Q: What does PBE0-D3(BJ)/SMD//B3LYP-D4 give for the aqueous acid etch step on an oxidized Hf nitride surface (cluster Hf(OH)3-NHHf(OH)3, Hf-N bond hydrolyzed with H3O⁺) (3 additional explicit water molecules, 1 M etchant, hydrolysis) (remark: this method missed its lab check; includes the metal's uptake of water; the metal may hold too few waters; forms with a further bridge, which can be much lower, were left out)?
A: The relative Gibbs energy of the pre-reactive complex (25 °C, separated reactants as zero) is -156.1 kJ/mol and the Gibbs free energy of the product complex relative to the separated reactants at 25 °C is -218.4 kJ/mol.